Simulation summary

formula & symmetry & theory & enthalpy of formation [eV per atom] \\
\hline
trigonal TlNiGaF₆ & P312, no. 149 & DFT (PBEsol) & -2.13 \\